Calculated properties

Q: What does r²SCAN give for the Pt-Ni-Cu-Al compound Pt2NiCuAl6 [Cm]?
A: The density of states N(E) averaged over approximately EF ± 0.4 eV is 0.191 states/eV per atom.

Task: estimate the WC result for the Co-Ag-Cu compound CoAg2Cu [P3m1].
Answer: density of states N(E) averaged over approximately EF ± 0.4 eV 0.610 states/eV per atom, spin polarisation near the Fermi level -51.36 % and maximum site-projected spin moment 1.761 μB

Q: What does r²SCAN give for the lithium copper arsenide Li2CuAs [P-3m1]?
A: The density of states N(E) averaged over approximately EF ± 0.4 eV is 0.062 states/eV per atom.

Task: estimate the TM result for Nb2AlC MAX phase [P6_3/mmc].
Answer: density of states N(E) averaged over approximately EF ± 0.4 eV 0.357 states/eV per atom

Q: What does GGA-PBEsol give for a neutral Ga interstitial in Ga4NAs3 [Amm2] (32-atom cell)?
A: The density of states N(E) averaged over approximately EF ± 0.4 eV is 0.105 states/eV per atom.

Q: What does r2SCAN-L give for Pb substituting for Bi (site 2 of 3) in Sc3Bi2Se [C2/m] (1 in 12)?
A: The density of states N(E) averaged over approximately EF ± 0.4 eV is 0.447 states/eV per atom.

Task: estimate the GGA-PBEsol result for a neutral vacancy on the zirconium sublattice (V_{Zr}) (6-fold site) in zirconium germanide Zr3Ge2 [P4/mbm] (calculated in a cell of 30 atoms).
Answer: density of states N(E) averaged over approximately EF ± 0.4 eV 0.712 states/eV per atom

Q: What does mBEEF give for the Mg-Sc-Co-Ni compound Mg4Sc4CoNi [Cmmm]?
A: The density of states N(E) averaged over approximately EF ± 0.4 eV is 0.557 states/eV per atom and the spin polarisation near the Fermi level is -8.64 %.

Task: estimate the rSCAN result for cadmium replacing aluminum (Cd_{Al}) in purple plague (AuAl2) (1/16 substitution).
Answer: density of states N(E) averaged over approximately EF ± 0.4 eV 0.291 states/eV per atom

Task: estimate the GGA-PBEsol result for the Fe-Ir-Al compound FeIr4Al3 [P4/mmm].
Answer: density of states N(E) averaged over approximately EF ± 0.4 eV 0.637 states/eV per atom, spin polarisation near the Fermi level -63.35 % and maximum site-projected spin moment 3.145 μB

Q: What does GGA-PBEsol give for a neutral vacancy on the magnesium sublattice (V_{Mg}) in Mg-Sc-Rh compound MgScRh4 [F-43m] (calculated in a cell of 24 atoms)?
A: The density of states N(E) averaged over approximately EF ± 0.4 eV is 0.946 states/eV per atom.

Task: estimate the GGA-PBEsol result for gadolinium replacing indium (Gd_{In}) in Au-In compound AuIn2 [Fm-3m] (1/16 substitution) (remark: doubtful).
Answer: density of states N(E) averaged over approximately EF ± 0.4 eV 0.497 states/eV per atom

Task: estimate the GGA-PBEsol result for a neutral vacancy on the sulfur sublattice (v_{S}) (next to 2 Mo and 1 V) in a sheet of molybdenum vanadium sulfide MoVS4 (calculated in a cell of 36 atoms).
Answer: density of states N(E) averaged over approximately EF ± 0.4 eV 0.474 states/eV per atom

Task: estimate the r2SCAN+SOC result for Cs2TaCl4I2 [I4/mmm] (remark: doubtful: a missing or small moment may come from starting with too little spin, or none).
Answer: density of states N(E) averaged over approximately EF ± 0.4 eV 0.621 states/eV per atom

Task: estimate the HSE result for IrNiO4 [I41md].
Answer: density of states N(E) averaged over approximately EF ± 0.4 eV 0.189 states/eV per atom, spin polarisation near the Fermi level 45.09 % and maximum site-projected spin moment 1.213 μB

Task: estimate the r2SCAN+rVV10 result for hafnium replacing scandium (Hf_{Sc}) in Sc-In compound ScIn [P4/mmm] (1/16 substitution).
Answer: density of states N(E) averaged over approximately EF ± 0.4 eV 0.793 states/eV per atom